YPdAs (space group P4/nmm), neutral interstitial He atom, 24 atoms per supercell / r2SCAN+SOC / density of states within about 0.4 eV of the Fermi level 0.106 states/eV per atom
PtZn2Al (space group P63/mmc), neutral Pt-on-Zn antisite, 32 atoms per supercell / MN12-L / density of states within about 0.4 eV of the Fermi level 0.247 states/eV per atom
CuHf2Bi3 (space group P-4m2), Pd incorporated on the Cu sublattice, sublattice concentration 1/4 / HSE03 / density of states within about 0.4 eV of the Fermi level 0.454 states/eV per atom
SrCu (space group Pnma), neutral interstitial B atom, 32 atoms per supercell / r2SCAN+SOC / density of states within about 0.4 eV of the Fermi level 0.554 states/eV per atom
CaPt2O4 (space group P42/mmc), neutral N interstitial, 28-atom cell / optB86b-vdW / density of states within about 0.4 eV of the Fermi level 0.430 states/eV per atom
W4NiIr5Co6 (space group P1), dopants close together / HSE06 / density of states within about 0.4 eV of the Fermi level 0.360 states/eV per atom / spin polarisation near the Fermi level 30.78 % / largest spin moment on one atom 1.953 μB
TiPt2S2Se4 (space group P-3m1), neutral Se-on-S antisite, 36 atoms per supercell / rVV10 / density of states within about 0.4 eV of the Fermi level 0.390 states/eV per atom
MgTi2Pd9 (space group P4/mmm) / HSEsol / density of states within about 0.4 eV of the Fermi level 0.373 states/eV per atom
Th4Cu3AgAs4O4 (space group I-42m) / PBEsol / density of states within about 0.4 eV of the Fermi level 0.052 states/eV per atom / energy of mixing from ThCuAsO and ThAgAsO in the P4/nmm structure 13.15 meV/atom
Sn6Ge5Si (space group P3m1) / r²SCAN / density of states within about 0.4 eV of the Fermi level 0.154 states/eV per atom
Ir5Ge7 (space group I4mm), neutral Ge vacancy (5-fold site), 36 atoms per supercell / PBEsol / density of states within about 0.4 eV of the Fermi level 0.369 states/eV per atom
Sc5PtPd2 (space group Fmmm), neutral Pd-on-Pt antisite, 32 atoms per supercell / TM / density of states within about 0.4 eV of the Fermi level 1.127 states/eV per atom
La6Sn2Te3S (space group P-1), neutral interstitial H atom, 36 atoms per supercell / PBEsol / density of states within about 0.4 eV of the Fermi level 0.429 states/eV per atom
Hf2Ti2GeSi7 (space group C2) / PBEsol / density of states within about 0.4 eV of the Fermi level 0.347 states/eV per atom
Zr2BiO2 (space group I4/mmm) / AM05 / density of states within about 0.4 eV of the Fermi level 0.339 states/eV per atom
Sc4As3Se (space group Pm-3m) / SG4 / density of states within about 0.4 eV of the Fermi level 0.256 states/eV per atom
Cr23C6 (space group Fm-3m), Mn incorporated on the Cr sublattice (3-fold site), sublattice concentration 1/23 / HSE06 / density of states within about 0.4 eV of the Fermi level 0.509 states/eV per atom
Y2MnGa3 (space group P63/mmc), Cu incorporated on the Mn sublattice, 25% Cu doping / HSE06 / density of states within about 0.4 eV of the Fermi level 0.452 states/eV per atom / spin polarisation near the Fermi level 12.22 % / net spin moment of the cell 11.9 μB / largest spin moment on one atom 4.286 μB
ordered MoSe1.5S0.5 (space group P-1) / LDA / density of states within about 0.4 eV of the Fermi level 0.333 states/eV per atom
RhAg2In (space group P4/mmm), neutral Rh vacancy, 32 atoms per supercell / mBEEF / density of states within about 0.4 eV of the Fermi level 0.306 states/eV per atom
LaIrSiN (space group P4/nmm), P substituting for N, 1 in 8 / optB88-vdW / density of states within about 0.4 eV of the Fermi level 0.285 states/eV per atom
RuI3 (space group P63/mcm), Co incorporated on the Ru sublattice, sublattice concentration 1/6 / GAM / density of states within about 0.4 eV of the Fermi level 0.884 states/eV per atom / net spin moment of the cell 0.001 μB / largest spin moment on one atom 0.000 μB
HfFePd6 (space group P63/mmc), neutral Hf vacancy, 32 atoms per supercell / MS-B86bl / density of states within about 0.4 eV of the Fermi level 0.755 states/eV per atom / spin polarisation near the Fermi level -14.91 % / net spin moment of the cell 17.33 μB / largest spin moment on one atom 3.520 μB
Tl2VF6 (space group Fm-3m) / r²SCAN (remark: doubtful: the run may have ended in a false, metastable or unconverged electronic or spin state) / density of states within about 0.4 eV of the Fermi level 0.462 states/eV per atom